Simulation summary

Crystal, Symmetry, Case, Method, Remark, Specific surface energy [J m⁻²]
Zr₃RuO (110) surface, "Cmcm, #63", slab thickness = 9.4 Å, HSE06, doubtful: it includes the strain energy of another functional's geometry, 2.02
CrAs₂ (100) surface, "C2/m, #12", slab thickness = 7.6 Å, r²SCAN, doubtful: it includes the strain energy of another functional's geometry, 0.67
InGa₃AlP₅ (100) surface, "Imm2, #44", slab thickness = 3.9 Å, PBEsol, -, 0.69
KScS₂ (11-20) surface, "R-3m, #166", slab thickness = 5.7 Å, HSE06, -, 0.69
NiCuTe (001) surface, "P4/nmm, #129", slab thickness = 17.3 Å, r²SCAN, -, 0.45
YHOS, P21/m, "(010) surface, 9.7 Å film", LDA, doubtful: it includes the strain energy of another functional's geometry, 0.98
Rh₂Zn₄GeSi (11-20) surface, "P-6m2, #187", slab thickness = 8.1 Å, PBEsol, "doubtful: the cells may differ in a second way, such as a distortion that only some of them made, so their differences needn't come from the stated change", 1.38
L12 PtCu₃ (111) surface, -, slab thickness = 6.4 Å, AM05, -, 1.99